First-principles data

PBEsol gives Cu3AgCd2Ge2Te8 (C2, monoclinic) an excess enthalpy over a mechanical mixture of I-42m Cu2CdGeTe4 and I-42m Ag2CdGeTe4 of 1.706 meV atom⁻¹. ωB97X predicts that CuAg3Cd2Ge2Te8 (C2) (remark: doubtful: it includes the strain energy of another functional's geometry) has an excess enthalpy over a mechanical mixture of I-42m Cu2CdGeTe4 and I-42m Ag2CdGeTe4 of 3.611 meV atom⁻¹.